Calculated properties

bare Si(100), with buckled dimers (p(2×2)), etch step CH3Cl(g) → CH3 (on 1 Si) + Cl (on 1 Si) (CH3Cl breaking its C-Cl bond), 1.18 nm² cell; RPBE//r2SCAN+rVV10 (remark: not checked against measurements; its electronic state is in doubt); ΔE (separated reactants → product, best site): -2.51 eV
the reaction cyclo[CCH(O)CH2CH2CCHCH2CH]* + O* → cyclo[CCH(O)CH2CH2CCHCHCH]* + OH* on Rh(211); rev-vdW-DF2 (remark: not checked against measurements); reaction energy at infinite separation of the adsorbed species: -0.75 eV
F-transfer step from adsorbed Al(CH3)2F to the Mo(110) surface, Al(CH3)2F* → Al(CH3)2* + F*; rev-vdW-DF2 (remark: this method puts whole depositions too far uphill; a pose with a barely broken bond is lower); reaction energy at infinite separation of the adsorbed species: 0.40 eV
clean Ru(0001), reaction [CH3S]* + Ru(EtCp)2 → EtCp* + [CH3S]Ru(EtCp) (Ru(EtCp)2 = bis(ethylcyclopentadienyl)ruthenium) at a full inhibitor layer of methanethiol (bound by MeSH → CH3S* + ½ H2; 6.3 per nm²), 1.57 nm² of surface per supercell; rev-vdW-DF2//r2SCAN+rVV10 (remark: not checked against measurements); reaction energy from the separated reactants to the separated products: 3.61 eV